Simulation summary

According to DFT (r2SCAN), ordered CaZn$_2$Ge$_{1.5}$Si$_{0.5}$ in P-4m2, no. 115 has a calculated density of 5.20 g cm⁻³.

According to DFT (r2SCAN), V4Cr in R-3m has a calculated density of 6.57 g cm⁻³.

At the DFT (r2SCAN) level, δ-NV shows a calculated density of 6.05 g cm⁻³. When it is measured, the density is 6.102 g/cm³ (NaCl type, X-ray density).

According to DFT (r2SCAN), ordered SrMg$_2$Sn$_{1.5}$Ge$_{0.5}$ in P-4m2, no. 115 has a calculated density of 4.32 g cm⁻³.

According to r2SCAN+U, Co$_2$K$_6$O$_5$ in P4$_2$/mnm, no. 136 (remark: elastically unstable) has a calculated density of 2.81 g cm⁻³.

According to r2SCAN+U, Rb3U3Ge2O13 in P-62c has a calculated density of 6.19 g cm⁻³.

According to DFT (r2SCAN), Bi$_3$Ca$_2$O$_2$Sc$_4$ in I4/mmm, no. 139 has a calculated density of 6.24 g cm⁻³.

According to DFT (r2SCAN), AgFO$_9$W$_3$ in Cc, no. 9 has a calculated density of 7.27 g cm⁻³.

According to r2SCAN+rVV10, C14H24FeKN8 in I4/m has a calculated density of 1.48 g cm⁻³.

According to DFT (r2SCAN), Ag$_3$PtY$_2$ in Pmm2, no. 25 has a calculated density of 8.89 g cm⁻³.

At the DFT (r2SCAN) level, Bi$_2$CaMn$_2$ in P2$_1$/m, no. 11 shows a calculated density of 7.12 g cm⁻³.

At the DFT (r2SCAN) level, Mg7Al13 in P-3m1 shows a calculated density of 2.29 g cm⁻³.